DFT results

amorphous Sn64W20Al16 oxide was studied in r2SCAN+rVV10 (remark: a learned potential made the glass), where its density equals 6.128 g/cm³, its Young's modulus equals 103.768 GPa, its mean coordination of the cations equals 5.453, its mean bond length equals 1.984 Å and its formation energy equals -2.020 eV/atom.
amorphous Hf68Si32 oxide was studied in r2SCAN+rVV10 (remark: a learned potential made the glass), where its density equals 7.03 g/cm³.
amorphous Ta2O5-ZrO2 (molar ratio 78.6:21.4) was studied in r2SCAN+rVV10 (remark: a learned potential made the glass), where its density equals 7.35 g/cm³.
Within r2SCAN, amorphous Fe65Hf19B16 (remark: a learned potential made the glass) is found to have a density of 9.50 g/cm³.
amorphous Ta52Y48 oxide was studied in r2SCAN+rVV10 (remark: a learned potential made the glass), where its density equals 6.966 g/cm³, its Young's modulus equals 106.091 GPa, its mean coordination of the cations equals 6.358, its mean bond length equals 2.158 Å and its formation energy equals -3.449 eV/atom.
amorphous Si53Na26Zr12Ti9 oxide was studied in r2SCAN+rVV10 (remark: a learned potential made the glass), where its density equals 2.80 g/cm³.
amorphous Se80Ge13Sb7 was studied in r2SCAN+rVV10 (remark: a learned potential made the glass), where its density equals 4.40 g/cm³.
Within r2SCAN+rVV10, amorphous (Y2O3)0.122(Al2O3)0.22(SiO2)0.658 (remark: a learned potential made the glass) is found to have a density of 3.08 g/cm³.
amorphous HfO2–MgO–La2O3 (56.4 mol% HfO2, 41 mol% MgO, 2.6 mol% La2O3) was studied in r2SCAN+rVV10 (remark: a learned potential made the glass), where its density equals 7.32 g/cm³.
Within r2SCAN, amorphous Co35Fe27B24Si14 (remark: a learned potential made the glass) is found to have a density of 7.145 g/cm³, a mean coordination of 11.8, a mean bond length of 2.397 Å and a formation energy of -0.088 eV/atom.
amorphous Al2O3–Y2O3–SiO2 (36 mol% Al2O3, 24 mol% Y2O3, 40 mol% SiO2) was studied in r2SCAN+rVV10 (remark: a learned potential made the glass), where its density equals 3.63 g/cm³.
Within r2SCAN+rVV10, amorphous ZnO–In2O3–SnO2–Ga2O3 (57.1 mol% ZnO, 16.1 mol% In2O3, 18.6 mol% SnO2, 8.1 mol% Ga2O3) (remark: a learned potential made the glass) is found to have a density of 6.24 g/cm³.